{"formula": "Cl₄CuPd", "sg": "P1̄, No. 2", "xc": "r2SCAN+rVV10", "elastic constant (C45) [GPa]": 4.8, "elastic constant (C46) [GPa]": 2.1, "elastic constant (C56) [GPa]": 0.1}
{"formula": "O₅VY₂", "sg": "C2/c, No. 15", "xc": "r2SCAN+U", "nearest neighbours (V–O) [Å]": 1.76, "nearest neighbours (Y–O) [Å]": 2.19}
{"formula": "AgBiF₂S", "sg": "Cmcm, No. 63", "xc": "DFT (r2SCAN)", "electrons per atom (filled shells, Ag 4d)": 9.8, "band centre from the valence band top (filled shells, Ag 4d) [eV]": -2.73, "electrons per atom (filled shells, Bi 6s)": 1.9, "band centre from the valence band top (filled shells, Bi 6s) [eV]": -8.95, "electrons per atom (filled shells, Bi 6p)": 1.3, "band centre from the valence band top (filled shells, Bi 6p) [eV]": -3.92}
{"formula": "Ba2Sc2Bi2S", "sg": "I4/mmm", "xc": "DFT (r2SCAN)", "mean spins with what they induce (Sc) [μB]": 0.64}
{"formula": "Br₆CrIn₂Tl", "sg": "P2₁/c, No. 14", "xc": "r2SCAN+U+rVV10", "electrons per atom (filled shells, Tl 6s)": 1.9, "band centre from the valence band top (filled shells, Tl 6s) [eV]": -4.35, "electrons per atom (filled shells, Tl 6p)": 0.9, "electrons per atom (filled shells, In 5s)": 1.9, "band centre from the valence band top (filled shells, In 5s) [eV]": -2.38, "electrons per atom (filled shells, In 5p)": 0.9}
{"formula": "ordered W₀.₇₅Mo₀.₂₅", "sg": "P2/m, No. 10", "xc": "DFT (r2SCAN)", "interband ε2 (0.5 eV)": 19, "interband ε2 (0.75 eV)": 26, "interband ε2 (1 eV)": 20, "interband ε2 (1.25 eV)": 18, "interband ε2 (1.5 eV)": 19, "interband ε2 (2 eV)": 27}
{"formula": "Ag2PuCl6", "sg": "P42/mnm", "xc": "r2SCAN+U", "formation energy [eV per atom]": -1.42}
{"formula": "FeGa₁₂Y₄", "sg": "Im3̄m, No. 229", "xc": "DFT (r2SCAN)", "plasma frequency [eV]": 4.06, "rms Fermi velocity [×10⁵ m/s]": 6.39, "resistivity times mean free path [×10⁻¹⁶ Ω m²]": 20.4, "spin polarisation of current [%]": -21}